Simulation summary

Crystal	Space group	Case	Method	Remark	Result
B4NP2As	Pm	-	PET-MAD-S 1.6 (machine-learned potential)	-	cell volume per atom 11 A^3/atom
Ba2Ag2In intermetallic	Immm	-	HSEsol	-	computed band gap 0.0 eV
ZrSiC2	P63mc	-	DFT-LDA	-	electron effective mass 0.20 m_0
AgGaSSe	C2/m	constrained to the InGaSSe lattice	DFT (r2SCAN)	-	electronic DOS in a window of about ±0.2 eV centered on the Fermi energy 0.472 states/eV per atom
SnPb5SiC	I-4	-	DFT (PBEsol)	-	formation enthalpy 0.7 eV per atom
Sr6AsN	C2/m	-	DFT (r2SCAN)	-	crystal density 3.188 g/cc; average nearest-neighbor distance 2.715 Å; a-axis lattice constant 7.369 Å; unit cell dimension b 12.97 Å; cell length c 7.019 Å; conventional-cell β 107.3 degrees
NaLuSb2O6	R3	constrained to the NaLuBi2O6 lattice	DFT (PBEsol)	-	frequency of the lowest Γ-point optical mode (negative values denote imaginary frequencies) 97.40 1/cm; direction-averaged optical dielectric constant 5.208; zero-frequency electronic refractive index (directional average) 2.282; linear birefringence (e-ray index minus o-ray index) 0.069
TaPt	Amm2	on the lattice of MoPt	AM05	-	electronic DOS in a window of about ±0.2 eV centered on the Fermi energy 0.919 states/eV per atom
Sr3Cr2O6 (strontium chromium oxide)	I4/mmm	-	rigid-ion Morse (force field)	without LO-TO splitting	highest phonon wavenumber at q = 0 (without LO–TO splitting) 664 1/cm
Sn2Sb2Te5	P-3m1	-	r2SCAN+rVV10	-	formation enthalpy -0.2 eV per atom
Au4Cu intermetallic	I4/mmm	-	WC	-	cell volume per atom 16 A^3/atom
BaCaAu2Ag2	C2/m	-	r2SCAN+D4	-	electronic DOS in a window of about ±0.4 eV centered on the Fermi energy 0.342 states/eV per atom
MgRhNi2C (magnesium rhodium nickel carbide)	P4/mmm	-	AM05	-	formation enthalpy -0.2 eV per atom
PtPd	P-6m2	-	PET-OMAD-S (machine-learned potential)	without LO-TO splitting	highest phonon wavenumber at q = 0 (without LO–TO splitting) 209 1/cm
K2MgZn2Se4 (potassium magnesium zinc selenide)	C2/m	-	SevenNet-l3i5 (machine-learned potential)	-	cell volume per atom 26 A^3/atom
HfRh2Pd intermetallic	P4/mmm	-	DFT (PBEsol)	-	cell volume per atom 15 A^3/atom
Mg2LaSi2 (magnesium lanthanum silicide)	P4/mmm	-	DFT (PBEsol)	-	electronic DOS in a window of about ±0.2 eV centered on the Fermi energy 0.345 states/eV per atom; direction-averaged Drude plasma frequency 3.830 eV; ωp (basal plane) 4.226 eV; (ρλ)_avg over directions 22.01 10⁻¹⁶ Ω m²; basal-plane ρλ 18.35 10⁻¹⁶ Ω m²
V3Nb	P4/mmm	-	hybrid DFT (HSE06)	-	formation enthalpy 0.1 eV per atom
WIr2Rh intermetallic	Cmcm	-	PET-OMat-S (machine-learned potential)	-	cell volume per atom 15 A^3/atom
VNi intermetallic	P4/nmm	-	DFT (PBEsol)	-	cell volume per atom 12 A^3/atom
Cd5STeSe3	P1	-	Stillinger-Weber (force field)	-	B0 53 GPa
ScNiZn4 intermetallic	P-6m2	-	DFT (PBEsol)	-	cell volume per atom 15 A^3/atom
MgCd2Hg2Te5 (magnesium cadmium mercury telluride)	R3m	(0001) biaxial strain, ε = +2%	DFT (r2SCAN)	-	cell volume per atom 36 A^3/atom
Sc2Se2Te	Immm	-	DFT (PBEsol)	-	B0 46 GPa